Simulation summary

C$_{64}$CaO$_{64}$Ru$_{15}$ (C2/m) / r2SCAN+rVV10 / total magnetic moment per atom: 0.0 μB per atom
Co2Si-type GeSr$_{2}$ / r2SCAN+rVV10 / total magnetic moment per atom: 0.0 μB per atom
CaLaCo4As4 (P4/mmm) / GGA-PBEsol (remark: the magnetic order is undecided) / total magnetic moment per atom: 0.3 μB per atom
GaAlSb2 (R3m) / GGA-PBEsol / total magnetic moment per atom: 0.0 μB per atom
Mn$_{3}$O$_{8}$Zn$_{2}$ (P4$_{3}$32) / r2SCAN+U / total magnetic moment per atom: 0.7 μB per atom
C$_{16}$Lu$_{7}$Nb$_{8}$V (P$\bar{1}$) / r²SCAN / total magnetic moment per atom: 0.0 μB per atom
Be$_{8}$P$_{16}$Si$_{4}$Sn$_{3}$V (I$\bar{4}$) / r²SCAN (remark: the magnetic order is undecided) / total magnetic moment per atom: 0.0 μB per atom
MgAlH5 (C2221) / HSE / total magnetic moment per atom: 0.0 μB per atom
Al$_{15}$C$_{8}$GaS$_{8}$ (C2) / r2SCANh / total magnetic moment per atom: 0.0 μB per atom
MnOs$_{3}$Sc$_{2}$ (P6$_{3}$/mmc) / r²SCAN / total magnetic moment per atom: 0.0 μB per atom
SSc$_{2}$Se$_{2}$ (R$\bar{3}$m) / rev-vdW-DF2 / total magnetic moment per atom: 0.0 μB per atom
As$_{3}$H$_{3}$Lu$_{2}$O$_{9}$ (Pnma) / r²SCAN / total magnetic moment per atom: 0.0 μB per atom
Hg$_{3}$Mg$_{8}$Se$_{12}$Zn (P1) / HSEsol / total magnetic moment per atom: 0.0 μB per atom
Bi$_{2}$MgO$_{6}$Sn (P2$_{1}$/c) / r²SCAN / total magnetic moment per atom: 0.0 μB per atom
MgNaO$_{6}$WY (Pc) / r²SCAN / total magnetic moment per atom: 0.0 μB per atom
Bi$_{2}$Mg$_{2}$Yb (P$\bar{3}$m1) / r2SCAN+rVV10 / total magnetic moment per atom: 0.0 μB per atom
ordered SiTe$_{0.25}$S$_{0.75}$ (Pmn2$_{1}$) / r2SCAN+rVV10 / total magnetic moment per atom: 0.0 μB per atom
1T-RhTe$_{2}$ (P$\bar{3}$m1) / r2SCAN+rVV10 / total magnetic moment per atom: 0.0 μB per atom
NPr$_{3}$Se$_{3}$ (Pnma) / r2SCAN+rVV10 (remark: 4f moments left out) / total magnetic moment per atom: 0.0 μB per atom
C$_{2}$O$_{2}$Rb (C2/m) / r²SCAN / total magnetic moment per atom: 0.0 μB per atom
BCoMo (Pnma) / r2SCAN+rVV10 / total magnetic moment per atom: 0.0 μB per atom
Fe$_{5}$Na$_{3}$O$_{9}$ (C2/c) / r2SCAN+rVV10 / total magnetic moment per atom: 0.0 μB per atom
CaRh$_{6}$Sb$_{4}$ (P$\bar{6}$m2) / r2SCAN+rVV10 / total magnetic moment per atom: 0.0 μB per atom
PtAgBi2 (P-3m1) / r2SCAN+rVV10 / total magnetic moment per atom: 0.0 μB per atom